DFT results

a free-standing (0001) film of 7 cation layers cut from α (corundum, R-3c) Al2O3, indexed on a 4.8 × 4.8 × 13.0 Å cell, 2×2 cell, bare, doped with 2 N for O and 1 O vacancy per 78 Å² cell, dopants in the second cation layer; r²SCAN+rVV10 (remark: not checked against measurements; includes a move of the O vacancy to the surface); average number of cations coordinated to N 5; mean N–ligand bond length 1.970 angstrom; mean QTAIM charge of N -2.38 e; shortest distance from O vacancy to N 2.36 Å; d_min(N–N) 2.64 angstrom; mean bond-vector change far from the dopant atoms 0.00 angstrom